DFT results

Formula & System & Functional & Remark & Stable charge across the gap of Si [e] \\
\hline
interstitial O near the interface of SiO2 on Si(110) & 1.2 Å into the Si from interface 2, bonded to 2 Si at charge 0, bonded to 2 Si at charge -2 & HISS & one site in one model; shallow levels aren't counted & 0.00 \\